formula  space group  method  remark  excess enthalpy over a mechanical mixture of Pmm2 CdHg3STe3 and Pmm2 CdZn3STe3 [meV/atom]
Cd2ZnHg5S2Te6  Cm  HSE06 hybrid DFT  doubtful: it includes the strain energy of another functional's geometry  0.816
Cd2Zn5HgS2Te6  Amm2  DFT (PBEsol)  -  2.380